Computed values

H-capped Si(111) with H bonded 1:1 to the top-layer Si atoms, surface Si atom (bonded to 2 Si, and to 2 O of the adsorbate; 0.5 Å above the adsorbate-free surface's top heavy atom) beside intact adsorbed RuO4, adsorption density 0.87 nm⁻²
functional: r²SCAN on r²SCAN+rVV10 geometries
remark: at best metastable, as a reacted form is lower; a bond of the surface opens
Si Bader charge (ground state): 1.50 e
Bader charge of Si with the core hole (hole charge included): 0.75 e

quartz (SiO2) [P3_221, no. 154], N_O–C_Si center, charge -1, atom: Si with 1 N at 1.63 Å and 3 O at 1.65 to 1.66 Å, 1.6 Å from the defect
functional: r²SCAN
net Bader charge on Si in the ground state: 3.18 e
Bader charge difference Δq of Si (defective minus pristine crystal): -0.05 e